First-principles data

HfO2 in Pca21, polar orthorhombic, axes b < c < a, uniaxial tension along [010], other stresses relaxed by r²SCAN → length of the most stretched Hf–O bond at 0% tensile strain 2.033 Å, length of the most stretched Hf–O bond at 1% tensile strain 2.041 Å, length of the most stretched Hf–O bond at 2.5% tensile strain 2.054 Å, length of the most stretched Hf–O bond at 5% tensile strain 2.080 Å, length of the most stretched Hf–O bond at 7.5% tensile strain 2.112 Å, length of the most stretched Hf–O bond at 10% tensile strain 2.155 Å